cubic Cu3O12V4 (No. 204) | r²SCAN+U | quadrupole coupling size (V) 1.70 MHz | highest NQR line (V) 0.364 MHz | field gradient Vzz (O) -3.64 ×10²¹ V/m² | field gradient's asymmetry (O) 0.13 | quadrupole coupling size (O) 2.25 MHz | highest NQR line (O) 0.673 MHz